Computed values

| Compound | Symmetry | System | Functional | Remark | Result |
|---|---|---|---|---|---|
| monoclinic Ga4Al4As7Sb | Cm, monoclinic | neutral As vacancy (site 1 of 7), 32-atom cell, chemical potentials of the pure elements | HSE | doubtful: it includes the strain energy of another functional's geometry | E_f 3.63 eV |
| tetragonal Rb4TlF5 | I4, tetragonal | neutral Tl vacancy, 40-atom supercell | LDA | - | cell spin magnetic moment 1 Bohr magnetons; maximum site-projected spin moment 0.195 Bohr magnetons |
| rock-salt TaC | Fm-3m | Pd substituting for Ta, 1 in 16 | r²SCAN | - | lattice parameter a 4.467 Å; avg. dopant–NN distance (6 neighbors) 2.271 Å; volumetric strain based on volume per atom 0.311 % |
| rhombohedral YZrHCl | R3m, rhombohedral | (11-20) surface, film thickness 7.0 Å | optB88-vdW | doubtful: it includes the strain energy of another functional's geometry | surface energy per unit area 0.80 J/m² |
| rhombohedral SrIr2Zn | R-3m, rhombohedral | substitutional Fe on the Ir site, sublattice concentration 1/16 | GGA-PBEsol | - | DOS within ~0.4 eV of EF 0.659 states/eV per atom; electron spin polarization in an energy window around EF -5.03 %; cell spin magnetic moment 2.36 Bohr magnetons; maximum site-projected spin moment 2.300 Bohr magnetons |
| Zr2ZnAl | I4/mmm | Ga substituting for Al, 1 in 8 | r²SCAN | - | DOS within ~0.4 eV of EF 0.686 states/eV per atom |
| 2H-tantalum disulfide | P6_3/mmc, hexagonal | substitutional Bi on the Ta site, doped with 25% bismuth | mBEEF | - | DOS within ~0.4 eV of EF 0.633 states/eV per atom |
| HfTi4MoN6 | C2/m | - | PET-OMat-S (machine-learned potential) | - | minimum optical phonon frequency ω_min at the Γ point (imaginary modes negative) 77.21 cm^-1 |
| monoclinic KEuPdO3 | C2/m, monoclinic | (100) surface, film thickness 6.3 Å | HISS | - | net magnetization 1.00 μB/atom |
| orthorhombic InGa3P3Sb | Pmm2, orthorhombic | substitutional Sn on the Sb site, sublattice concentration 1/4 | LDA | doubtful: it includes the strain energy of another functional's geometry | ΔE_sub 0.27 eV |
| Nb2BAs | P63/mmc | - | r2SCAN+D3(BJ) | - | DOS within ~0.2 eV of EF 0.288 states/eV per atom |
| orthorhombic Bi2S2Se | Immm, orthorhombic | (010) surface, film thickness 8.3 Å | PET-MAD-S 1.6+D3(BJ) (machine-learned potential) | - | surface energy per unit area 0.43 J/m² |
| Ba2Se3 | Cmc21 | (010) surface, 8.8 Å film | MACE-MPA-0 (machine-learned potential) | - | surface energy per unit area 0.27 J/m² |
| double perovskite strontium aluminum tantalate | Fm-3m, cubic | substitutional Fe on the Ta site, sublattice concentration 1/4 | r²SCAN | - | calculated energy of the lowest unoccupied state relative to the highest occupied state 1.218 eV |
| Sn2GeS2Se4 | - | substitutional Bi on the Sn site in a sheet, doped with 25% bismuth | GGA-PBEsol | - | work function Φ 5.85 eV |
| Zn2Ge3O8 | - | thin film exposing the (100) face, thickness t ≈ 10 Å (ordered-cell indices), Cd substitution at the outermost Zn sites | LDA | - | calculated Eg^dir 1.750 eV |
| orthorhombic Fe5Si | Cmmm, orthorhombic | - | r²SCAN | doubtful: it relaxed to a cell whose proportions differ from the given one's by over 8% | DOS within ~0.2 eV of EF 0.641 states/eV per atom; electron spin polarization in an energy window around EF -40.51 %; Voigt–Reuss–Hill shear modulus 38.81 GPa; VRH Young's modulus 107.7 GPa; maximum site-projected spin moment 2.750 Bohr magnetons; ν (Hill average) 0.388 |
| Nb3V8Al | P3m1 | Ti substituting for V (site 2 of 4), 1 in 24 | GGA-PBEsol | - | DOS within ~0.4 eV of EF 1.128 states/eV per atom |
| orthorhombic MgHg2Se3 | Imm2, orthorhombic | (100) surface, film thickness 10.8 Å | r²SCAN | - | surface energy per unit area 0.30 J/m² |
| rhombohedral HfZr3Cr2Mn6 | R3m, rhombohedral | - | GGA-PBEsol | - | atomic volume 14.0 Å^3/atom |
| Ti2TaNbC4 | Pmmm | neutral Nb-on-Ta antisite, 32-atom cell, from the pure elements | r2SCAN+SOC | doubtful: it includes the strain energy of another functional's geometry | E_f 0.24 eV |
| monoclinic TaMoReS6 | Cm, monoclinic | 2D slab, 1-layer slab | r2SCAN+D3(BJ) | - | CBM depth below vacuum 4.55 eV |
| orthorhombic GaAl4P2Sb3 | Imm2, orthorhombic | - | SCAN+rVV10 | - | calculated largest eigenvalue gap in the neighborhood of the Fermi level 0.996 eV; calculated energy of the lowest unoccupied state relative to the highest occupied state 0.996 eV |
| tetragonal BaSr3Sb2O | I4mm, tetragonal | - | GGA-PBEsol | doubtful: two programs disagree under PBEsol | εs 20.4 |
| TiTaCo2Al4 | P4mm | neutral Ti-on-Ta antisite, 32-atom cell, from the pure elements | AM05 | doubtful: it includes the strain energy of another functional's geometry | E_f -0.47 eV |
| Sr2GaAl7 | P-4m2 | - | HSE | - | DOS within ~0.4 eV of EF 0.211 states/eV per atom |
| monoclinic KAsSe2 | Cc, monoclinic | substitutional I on the Se site (site 2 of 4), sublattice concentration 1/16 | mBEEF | doubtful: it includes the strain energy of another functional's geometry | ΔE_sub 0.72 eV |
| SrPd4Bi2 | P42/mnm | (100) surface, 12.3 Å film | optB88-vdW | - | work function Φ 3.41 eV |
| Ca5AuZn4 | P4/mmm | Sr substituting for Ca (site 2 of 3), 10% Sr | GGA-PBEsol | - | DOS within ~0.4 eV of EF 0.682 states/eV per atom |
| CsAcS2 | R-3m | (11-20) surface, 11.1 Å film | HLE17 | - | IP 4.85 eV |
| tetragonal BaFeRhAs2 | I-4m2, tetragonal | neutral Fe vacancy, 25-atom supercell | MS-B86bl | - | DOS within ~0.4 eV of EF 0.540 states/eV per atom |
| orthorhombic Cd3HgSe4 | Pmn2_1, orthorhombic | - | HISS | - | calculated Eg^dir 1.472 eV |